Calculated properties

We ran r2SCAN+rVV10 on BiCdSe₂Br in Pnma, no. 62 and found that its average net Bader charge per Bi atom is 1.17 e, its average net Bader charge per Cd atom is 0.96 e, its average net Bader charge per Se atom is -0.76 e and its average net Bader charge per Br atom is -0.61 e.

When Pt₉InSb₂ in P4/mmm, no. 123 is calculated with r2SCAN meta-GGA, the average net Bader charge per Pt atom is -0.36 e, the average net Bader charge per In atom is 1.13 e and the average net Bader charge per Sb atom is 1.07 e.